crystal & symmetry & theory & remark & density of states within about 0.2 eV of the Fermi level [states/eV per atom] \\
\hline
SrIrNi & Imma, no. 74 & r2SCAN & - & 0.681 \\
Y$_{2}$TiCu$_{6}$ & P6/mmm, no. 191 & AM05 & doubtful & 0.907 \\